Simulation summary

gaseous HfOBr2, name: dibromooxohafnium
functional: G0W0@ωB97X-D3(BJ)//ωB97X-D3(BJ)
remark: not checked against measurements
ionization energy of occupied level 7, counted from the highest, degenerate levels grouped: 23.8 eV
ionization energy of occupied level 8, counted from the highest, degenerate levels grouped: 26.9 eV

gaseous Sn(OMe)3, name: trimethoxotin
functional: G0W0@ωB97X-D3(BJ)//ωB97X-D3(BJ)
remark: not checked against measurements
ionization energy of occupied level 7, counted from the highest, degenerate levels grouped: 12.0 eV
ionization energy of occupied level 8, counted from the highest, degenerate levels grouped: 12.4 eV
ionization energy of occupied level 9, counted from the highest, degenerate levels grouped: 14.6 eV
ionization energy of occupied level 10, counted from the highest, degenerate levels grouped: 14.7 eV
ionization energy of occupied level 11, counted from the highest, degenerate levels grouped: 15.3 eV
ionization energy of occupied level 12, counted from the highest, degenerate levels grouped: 15.6 eV

gaseous HfCl3(SMe), name: trichloro(methanethiolato)hafnium
functional: G0W0@ωB97X-D3(BJ)//ωB97X-D3(BJ)
remark: not checked against measurements
ionization energy of occupied level 7, counted from the highest, degenerate levels grouped: 13.5 eV
ionization energy of occupied level 8, counted from the highest, degenerate levels grouped: 13.8 eV
ionization energy of occupied level 9, counted from the highest, degenerate levels grouped: 15.9 eV
ionization energy of occupied level 10, counted from the highest, degenerate levels grouped: 20.7 eV
ionization energy of occupied level 11, counted from the highest, degenerate levels grouped: 24.8 eV
ionization energy of occupied level 12, counted from the highest, degenerate levels grouped: 24.8 eV

gaseous BMe2(NH2), name: aminodimethylborane
functional: G0W0@ωB97X-D3(BJ)//ωB97X-D3(BJ)
ionization energy of occupied level 7, counted from the highest, degenerate levels grouped: 17.0 eV
ionization energy of occupied level 8, counted from the highest, degenerate levels grouped: 17.2 eV

gaseous TaCl4(NEtMe), name: tetrachloro(ethylmethylamido)tantalum
functional: G0W0@ωB97X-D3(BJ)//ωB97X-D3(BJ)
remark: not checked against measurements
ionization energy of occupied level 7, counted from the highest, degenerate levels grouped: 13.5 eV
ionization energy of occupied level 8, counted from the highest, degenerate levels grouped: 13.7 eV
ionization energy of occupied level 9, counted from the highest, degenerate levels grouped: 13.8 eV
ionization energy of occupied level 10, counted from the highest, degenerate levels grouped: 14.2 eV
ionization energy of occupied level 11, counted from the highest, degenerate levels grouped: 14.8 eV
ionization energy of occupied level 12, counted from the highest, degenerate levels grouped: 15.2 eV

gaseous CoCl(OH), name: chloro(hydroxo)cobalt
functional: G0W0@ωB97X-D3(BJ)//ωB97X-D3(BJ)
remark: not checked against measurements
ionization energy of occupied level 7, counted from the highest, degenerate levels grouped: 12.2 eV
ionization energy of occupied level 8, counted from the highest, degenerate levels grouped: 12.2 eV
ionization energy of occupied level 9, counted from the highest, degenerate levels grouped: 12.3 eV
ionization energy of occupied level 10, counted from the highest, degenerate levels grouped: 12.3 eV
ionization energy of occupied level 11, counted from the highest, degenerate levels grouped: 13.3 eV
ionization energy of occupied level 12, counted from the highest, degenerate levels grouped: 13.8 eV

gaseous Rh(OMe)3, name: trimethoxorhodium
functional: G0W0@ωB97X-D3(BJ)//ωB97X-D3(BJ)
remark: not checked against measurements
ionization energy of occupied level 7, counted from the highest, degenerate levels grouped: 15.3 eV
ionization energy of occupied level 8, counted from the highest, degenerate levels grouped: 15.3 eV
ionization energy of occupied level 9, counted from the highest, degenerate levels grouped: 15.8 eV
ionization energy of occupied level 10, counted from the highest, degenerate levels grouped: 15.9 eV
ionization energy of occupied level 11, counted from the highest, degenerate levels grouped: 16.2 eV
ionization energy of occupied level 12, counted from the highest, degenerate levels grouped: 22.1 eV

gaseous SiCpCl2, name: dichloro(cyclopentadienyl)silicon
functional: G0W0@ωB97X-D3(BJ)//ωB97X-D3(BJ)
remark: not checked against measurements
ionization energy of occupied level 7, counted from the highest, degenerate levels grouped: 12.3 eV
ionization energy of occupied level 8, counted from the highest, degenerate levels grouped: 12.7 eV
ionization energy of occupied level 9, counted from the highest, degenerate levels grouped: 13.0 eV
ionization energy of occupied level 10, counted from the highest, degenerate levels grouped: 13.2 eV
ionization energy of occupied level 11, counted from the highest, degenerate levels grouped: 13.4 eV
ionization energy of occupied level 12, counted from the highest, degenerate levels grouped: 14.1 eV